DFT results

compound & symmetry & system & theory & result \\
\hline
(C5H10PN)(CH2PN) & P1 & - & r2SCAN+D4 & E_f 0.00 eV/atom \\
Zr₅Pb₃Se & P6₃/mcm, no. 193 & - & r²SCAN & E_f -0.68 eV/atom \\
Bi₄CdTe₇ & P3̄m1, no. 164 & - & r2SCAN+rVV10 & O₂ mass uptake (step 1) 3.5 % \\
Ac3SnS3 & C2 & - & r2SCAN+rVV10 & atomic volume 28.7 Å³ per atom \\
Rb₂PdTe₂ & Immm, no. 71 & - & r²SCAN & atomic volume 35.6 Å³ per atom \\
Co2O(PO4) & P1 & - & r2SCAN+U & maximum atomic magnetic moment μ_max 2.74 μB; magnetization 0.00 T \\
LiPr₂RuO₆ & P2₁/c, no. 14 & - & r²SCAN & E_f -2.64 eV/atom \\
Cs₃AsCl₆ & R3̄c, no. 167 & - & HSE06 & theoretical smallest direct gap 4.51 eV \\
LiBeN & Pnma, no. 62 & - & HSE06 & net magnetization 0.00 μB per atom \\
NaMg₂AlTe₄ & I4̄, no. 82 & - & HSEsol & net magnetization 0.00 μB per atom \\
Fe₂VSi & Fm3̄m, no. 225 & without spin polarization & PBE & E_f -0.46 eV/atom \\
La2AlO3N & I4mm & - & r²SCAN & atomic volume 12.9 Å³ per atom \\